| formula | symmetry | case | functional | remark | result |
|---|---|---|---|---|---|
| TiTaS2Te2 | - | two-dimensional crystal | DFT-LDA | - | work function φ 4.90 eV |
| VCoSi | Pnma, #62 | +3% biaxial strain in the (001) plane | DFT (PBEsol) | doubtful: the average over energy may be far from the value at the Fermi level itself, and can even change the other way | density of states N(E) averaged over approximately E_F ± 0.4 eV 0.796 states/eV per atom |
| CaBaSn2O6 | P4/mmm, #123 | - | MS2 | - | calculated minimum direct band gap 2.455 eV |
| W2Ti2SeSTe6 | Pm, #6 | - | rev-vdW-DF2 | - | calculated density 7.467 g/cm^3; average distance from each atom to its closest neighbor 2.615 Å; lattice parameter along the a axis 6.111 Å; lattice constant b 3.519 Å; c 13.87 Å; conventional unit cell angle β 91.81 degrees |
| NiCoB2 | Pmn2_1, #31 | - | PET-OMat-S (machine-learned potential) | without LO-TO splitting | highest Γ-point phonon frequency 723 cm^-1 |
| Pb3HfTi2O9 | Pmm2 | - | PW91 | doubtful | m_e* 1.14 mₑ |
| Mn2NiGaN | P4/mmm, #123 | - | r2SCAN meta-GGA | - | density of states N(E) averaged over approximately E_F ± 0.2 eV 0.635 states/eV per atom; spin polarization around the Fermi energy -16.97 %; maximum site-projected spin moment 2.837 μ_B |
| ZrTi2Pb2Sn2 | Fmmm, #69 | - | PET-MAD-S 1.6 (machine-learned potential) | - | min. optical phonon freq. at Γ (imag. as negative) -54.90 cm^-1 |
| MnCoPtNi | Pmmm | - | DFT (PBE) | - | formation energy per atom -0.16 eV/atom |
| TiWCu2 | P4mm | - | EAM (force field) | doubtful: it relaxed to a cell whose proportions differ from the given one's by over 8% | V/N 14.5 Å³ per atom |
| FePdNi2 | R3m, #160 | -3% uniaxial strain along [0001], other dimensions held | WC | - | density of states N(E) averaged over approximately E_F ± 0.2 eV 1.228 states/eV per atom; mean Fermi velocity ⟨v_F⟩ 2.535 10⁵ m/s; spin polarization around the Fermi energy -71.50 %; maximum site-projected spin moment 2.806 μ_B |
| Sr3Hf2TaO9 | P4/mmm | - | DFT-LDA | doubtful: it includes the strain energy of another functional's geometry | formation energy per atom -3.52 eV/atom |
| HfAl | P-6m2 | +2% uniaxial strain along [1-100], other dimensions held | PET-OMat-S (machine-learned potential) | - | elastic strain energy 3.149 meV atom⁻¹; σ_uniaxial (tensile > 0) 2.551 GPa |
| TiCrN2 | P-6m2, #187 | - | DFT (PBEsol) | - | density of states N(E) averaged over approximately E_F ± 0.2 eV 0.499 states/eV per atom; mean Fermi velocity ⟨v_F⟩ 2.442 10⁵ m/s |
| NaInS2 | R-3m, #166 | - | MACE-MPA-0 (machine-learned potential) | - | min. optical phonon freq. at Γ (imag. as negative) 124.2 cm^-1 |
| CdZn5SeTe5 | P3m1 | - | Stillinger-Weber (force field) | - | min. optical phonon freq. at Γ (imag. as negative) 29.18 cm^-1 |
| CoCu2Al3 | P4/mmm, #123 | - | DFT (PBEsol) | - | direction-averaged ρλ 11.27 10⁻¹⁶ Ω m²; basal-plane resistivity scaling figure of merit (ρ_0λ) 11.56 10⁻¹⁶ Ω m²; c-axis resistivity–mean free path product 10.73 10⁻¹⁶ Ω m² |
| MgCdSn2O6 | R3, #146 | +2% uniaxial strain along [1-100], other dimensions held | DFT (PBEsol) | - | average distance from each atom to its closest neighbor 2.082 Å; shortest Sn–X distance (X in the first shell) 2.054 Å; first-shell Sn bond distance (max.) 2.148 Å |
| LaFe3Si2 | P6/mmm, #191 | -1.2% biaxial strain in the (0001) plane | DFT (PBE) | - | V/N 14.8 Å³ per atom |
| Na3V6N11 | P4bm, #100 | -3% uniaxial strain along [100] | PET-OMat-S (machine-learned potential) | - | V/N 14.2 Å³ per atom |
| MgSnN2 | R3m, #160 | on the lattice of MgGeN2 | r2SCAN meta-GGA | - | min. optical phonon freq. at Γ (imag. as negative) 82.66 cm^-1 |
| RhSe2 | P-3m1, #164 | - | optB86b-vdW | doubtful: it includes the strain energy of another functional's geometry | total energy with respect to the pyrite-type structure 35.60 meV atom⁻¹ |
| Cs2SnF6 | P-3m1, #164 | - | rSCAN | - | calculated minimum direct band gap 6.556 eV |
| Pd3Cu3Sb2 | Pmm2, #25 | - | DFT (PBE) | - | V/N 16.2 Å³ per atom |